DFT results

Calculations on orthorhombic Mg3CoF8 [Cmmm, orthorhombic] ((100)-plane biaxial strain: +2%) with PBEsol yield a lattice constant a of 6.493 Å, a lattice constant b of 6.700 Å, a lattice constant c of 6.281 Å, a density of 3.450 g/cm³, a mean distance to the nearest neighbour of 2.003 Å and a shortest distance from F to its first shell of neighbours of 1.977 Å.

With LDA, we obtain for a nanosheet of SnAsSe3 (uniaxial strain of +2.4% in the sheet plane, transverse to the shortest primitive vector) an electron affinity of 4.71 eV.